Simulation summary

Calculations on BaMgBiH (#129) with GGA-PBEsol yield a lowest optical phonon at the zone centre (negative if imaginary) of 58.84 cm⁻¹.
With r²SCAN, we obtain for ZnCdSSe (Cm) (-0.5% biaxial strain in the (001) plane) a lowest optical phonon at the zone centre (negative if imaginary) of 40.63 cm⁻¹, a mean electronic relative permittivity of 5.887 and a long-wavelength refractive index (mean over directions) of 2.426.